DFT results

amorphous indium gallium zinc oxide with an atomic ratio of In:Ga:Zn = 5:1:3, In atom (bonded to 5 O; 2.98 Å from the defect) at interstitial H (charge +1; as a hydroxyl; nearest metals In at 2.5 Å, In at 2.7 Å, Zn at 2.8 Å, In at 2.9 Å and In at 3.0 Å); r2SCAN (remark: such values missed their lab check, which had only other elements; a learned potential made the glass); nuclear quadrupole interaction constant C_Q(¹¹⁵In): -149 MHz; asymmetry parameter of the nuclear quadrupole interaction: 0.23
Ruddlesden-Popper Sr4Ti3O10 with 1 Al for Ti and 1 Nb for Ti in 2 formula units, lowest arrangement found, stress-free, space group C2/m, the ideal Ruddlesden-Popper cell's axes a ≤ b, single domain at 0 K and fixed strain; LDA (remark: the same calculation in r2SCAN+rVV10 missed its lab check; its symmetry isn't settled); relative permittivity ε$_r$ in the b direction from the D–E chord between ±1 MV/cm: 69.4; ΔP$_b$ from 0 to 1 MV/cm (E ∥ b): 6.05 μC/cm²; stored energy density at 1 MV/cm along the b axis: 2.93 J/cm³